First-principles data

Within r2SCAN+rVV10, Hf<sub>0.5</sub>Zr<sub>0.5</sub>O<sub>2</sub> (polar orthorhombic Pca2₁) doped with Mg on 3.12% of the cation sublattice and charge-balanced by vacancies on 1.56% of O sites ((111) epitaxial film, biaxial strain of +1%, alloy modelled by one Zr<sub>16</sub>Hf<sub>15</sub>MgO<sub>63</sub> SQS, spatially uniform switching by oxygen transit through the metal planes, via Pbcm) is found to have a volume per cation site (TS) of 33.37 Å^3 and a theoretical band gap E<sub>g</sub> (at the transition state) of 3.96 eV.

La-doped wurtzite GaN with La on 33.3% of cation sites ((0001) film, ε<sub>xx</sub> = ε<sub>yy</sub> = -2%, single SQS cell (Ga<sub>32</sub>La<sub>16</sub>N<sub>48</sub>)) was studied in r2SCAN+rVV10, where its volume per cation equals 27.53 Å^3, its c/a equals 1.672, its mean wurtzite u value equals 0.3719 and its mean of the two in-plane normal stresses (positive in tension) equals -3.9 GPa.